| crystal | system | method | remark | overall energy barrier including desorption (largest rise from any state to a subsequent one) [eV] |
|---|---|---|---|---|
| α-cristobalite SiO2(101) with 4.9 single silanols per nm² | reaction O-SiH2(NEt2)* + OH → O-SiH(NEt2)* + H2O (hydrogen abstraction by a radical; following O-H* + SiH2(NEt2)2 → O-SiH2(NEt2)* + HNEt2; the grafted Si is bonded to one O of the surface), 1.63 nm² cell | HSE06-D3(BJ)//r2SCAN+rVV10 | not checked against measurements; no saddle was found | 0.58 |